compound; space group; theory; longitudinal sound velocity v_l (polycrystalline) [km s⁻¹]; v_t (polycrystal) [km s⁻¹]; Debye characteristic temperature from elastic data [K]
Ca2TiReO6; Fm-3m; MACE-MPA-0 (machine-learned potential); 7.084; 3.520; 511.9